We ran r²SCAN+rVV10 on RbHo2Cu3S5 (rubidium holmium copper sulfide) in Cmcm, no. 63 and found that its D_calc is 5.80 g/cm³ and its signed distance to the hull of all other phases (positive above) is -3 meV/atom.
When In2O3 (R-3c) is measured, the density is 7.311 g/cm³ (hexagonal). When In2O3 (cubic, Ia-3) is measured, the cohesive energy is 2152 kJ/mol (atomization energy at 0 K). We ran r²SCAN+rVV10 on corundum-type In2O3 in R-3c, no. 167 and found that its D_calc is 7.29 g/cm³, its signed distance to the hull of all other phases (positive above) is 16 meV/atom and its E_coh is 4.66 eV atom⁻¹.
When Li2SrP2 in I4/mmm is calculated with LAK, the D_calc is 2.90 g/cm³ and the signed distance to the hull of all other phases (positive above) is -10 meV/atom.
When SrV3O8 in Cm is calculated with DFT-r2SCAN, the D_calc is 4.17 g/cm³, the signed distance to the hull of all other phases (positive above) is 88 meV/atom and the E_coh is 5.91 eV atom⁻¹.